DFT results

Calculations on SrAg2InGa in Imm2 with HSE06 (remark: doubtful: it includes the strain energy of another functional's geometry) yield a formation energy of -0.31 eV per atom. With HSE06, we obtain for the (0001) Al₂Ag₄Mg surface in R3̄m (t_film = 13.9 Å) a calculated energy gap of 0.00 eV. Calculations on the (110) Al₅Co₄Fe surface in P4/mmm (t_film = 6.0 Å) with PBEsol yield a net spin moment of 0.23 μB per atom. Calculations on the (010) surface of TaNi4Ga in C2/m (15.5 Å film) with HSEsol yield a calculated energy gap of 0.00 eV.